First-principles data

[PET-OMat-S (machine-learned potential)] NaNbS2 (P63/mmc, no. 194), Na-site Mg, 1 in 8: substitution energy = 0.70 eV
[DFT-PBE] Pt2AgZn (P4/mmm, no. 123), Ag-site Mg, 1 in 8: substitution energy = -1.94 eV
[SevenNet-l3i5 (machine-learned potential)] cubic Y2O3 (Ia-3), Mg substituting for Y (site 2 of 2), 1 in 16: substitution energy = 4.57 eV
[vdW-DF] NbS2 (P63/mmc, no. 194), Nb-site Bi, 1 in 8 (remark: doubtful: it includes the strain energy of another functional's geometry): substitution energy = 4.53 eV
[DFT-PBEsol] Al6P5N (P31m, no. 157), P-site O (site 1 of 2), 1 in 15: substitution energy = -2.20 eV
[optB88-vdW] Si4CGe3 (Amm2, no. 38), C-site P, 1 in 4 (remark: doubtful: it includes the strain energy of another functional's geometry): substitution energy = -2.53 eV
[DFT-PBEsol] 3R-CaSi2 (R-3m), As substituting for Si, 1 in 32: substitution energy = -0.24 eV
[DFT-PBEsol] Sr2GaTaO6 (I4/m, no. 87), O-site N (4-fold site), 1 in 18: substitution energy = 5.24 eV
[SevenNet-0 (machine-learned potential)] AlB2 (P6/mmm, no. 191), Al-site Cd, 1 in 8: substitution energy = 2.45 eV
[DFT-PBEsol] TaNbAl6 (C2/m), Hg substituting for Al (next to 8 Al, 2 Nb and 2 Ta), 1 in 36: substitution energy = 1.20 eV
[PW91] In5AlN6 (P3m1, no. 156), N-site As (site 4 of 6), 1 in 24 (remark: doubtful: it includes the strain energy of another functional's geometry): substitution energy = 1.67 eV
[MACE-MPA-0+D3(BJ) (machine-learned potential)] Mo2SSe2Te (P3m1, no. 156), Te-site Sb (site 2 of 2), 1 in 6: substitution energy = 0.53 eV
[PET-OMat-S (machine-learned potential)] CuAu-I GaAlAs2, As-site Ge, 1 in 16: substitution energy = 1.25 eV
[DFT-PBE] corderoite (Hg3S2Cl2) (I213, no. 199), S-site Se, 1 in 8: substitution energy = -0.12 eV
[PET-OMat-S (machine-learned potential)] HfTi3Si8 (C222, no. 21), Si-site Ge (site 1 of 3), 1 in 16: substitution energy = 0.27 eV
[DFT-PBE] In2GaN3 (P63mc), O substituting for N (next to 1 Ga and 3 In), 1 in 18 (remark: doubtful: it includes the strain energy of another functional's geometry): substitution energy = -2.36 eV
[PBE+D3(BJ)] Cu2ZnSnS4 (I-4, no. 82), Cu-site Pb (site 2 of 2), 1 in 8 (remark: doubtful: it includes the strain energy of another functional's geometry): substitution energy = 1.49 eV
[DFT-PBE] InGaZnO4 (R3m, no. 160), O-site F (next to 3 In and 1 Zn), 1 in 16: substitution energy = -0.12 eV
[PET-OMat-S (machine-learned potential)] MgRh6As4 (P-6m2, no. 187), Rh-site Fe (4-fold site), 1 in 18: substitution energy = 0.86 eV
[DFT-r2SCAN] MnZnO3 (R32), La substituting for Mn, 1 in 8 (remark: doubtful: it includes the strain energy of another functional's geometry): substitution energy = -1.14 eV
[RPBE] HfMoCN (P3, no. 143), Mo-site Ru (6-fold site), 1 in 9 (remark: doubtful: it includes the strain energy of another functional's geometry): substitution energy = 1.91 eV
[MACE-MPA-0 (machine-learned potential)] rock-salt HfN (Fm-3m, no. 225), N-site O, 1 in 16: substitution energy = -1.22 eV
[DFT (LDA)] SnGe2SeTe2 (P3m1, no. 156), Ge-site Sb (next to 6 Te), 1 in 8: substitution energy = 0.62 eV
[r2SCAN+D3(BJ)] TiPBr (P3m1, no. 156), P-site Si, 1 in 9: substitution energy = 2.61 eV
[PET-OMat-S (machine-learned potential)] ilmenite-type MgSnO3, Mg-site Cu, 1 in 8: substitution energy = 5.18 eV
[r2SCAN+D3(BJ)] HfTa2C3 (I4/mmm, no. 139), C-site O (next to 4 Hf and 2 Ta), 1 in 15: substitution energy = -3.35 eV
[DFT-PBEsol] HfMoN2 (P-6m2), C substituting for N, 1 in 18: substitution energy = 1.13 eV
[PW91] HfOs2 (P63/mmc), Ta substituting for Hf, 1 in 12 (remark: doubtful: it includes the strain energy of another functional's geometry): substitution energy = 0.98 eV
[DFT-r2SCAN] LuIn2GaO6 (R3, no. 146), O-site N (site 1 of 2), 1 in 24 (remark: doubtful: it includes the strain energy of another functional's geometry): substitution energy = 4.86 eV
[DFT-PBEsol] SnSi2Ge3 (I-4m2), Sb substituting for Sn, 1 in 5 (remark: doubtful: it includes the strain energy of another functional's geometry): substitution energy = 0.60 eV
[PBE+D4] In (Fm-3m), Cd substituting for In, 1 in 27 (remark: doubtful: it includes the strain energy of another functional's geometry): substitution energy = 0.12 eV
[DFT-PBE] ScAl5N6 (R3, no. 146), N-site C (site 4 of 4), 1 in 12: substitution energy = 4.11 eV